{"compound": "Ac6O12Te", "space_group": "R-3", "method": "hybrid DFT (HSE06)", "computed least direct gap [eV]": 4.24, "computed band gap with spin-orbit coupling [eV]": 4.02, "computed least direct gap with spin-orbit coupling [eV]": 4.15}
{"compound": "C5H8ClN5O6", "space_group": "P-1", "method": "r2SCAN+rVV10", "electron density of states mass [m_e]": 5.6, "effective density of conduction states at 300 K [per cm³]": 3.4e+20, "distance to the next conduction band [eV]": 0.10, "hole mass [m_e]": 6.1, "hole density of states mass [m_e]": 6.2, "effective density of valence states at 300 K [per cm³]": 3.9e+20}